Calculated properties

compound, space group, case, method, remark, result
LaMnSbO6, #149, "+2% biaxial strain in the (0001) plane, other dimensions held", r²SCAN+rVV10, -, largest single-site spin moment (m_max) 2.683 μ_B; orbital magnetic moment of the most magnetic element -0.019 μ_B; elastic strain energy 12.94 meV/atom; average in-plane stress (σ_xx + σ_yy)/2 (tensile > 0) 7.599 GPa
barium copper oxide BaCu3O4, #65, +1.5% uniaxial strain along [001], DFT (r2SCAN), doubtful, largest single-site spin moment (m_max) 0.525 μ_B; elastic strain energy 0.461 meV/atom